Simulation summary

Crystal; Space group; System; Theory; Average displacement of first-nearest-neighbor atoms away from the defect site [Å]; Maximum host-atom displacement [Å]
ZnGa2O4; Imma; neutral Zn-site vacancy, 28-atom simulation cell; r2SCAN meta-GGA; 0.081; 0.103
YAgCuIn; F-43m; neutral Cu on the Ag site, 32-atom simulation cell; r2SCAN meta-GGA; -0.065; 0.077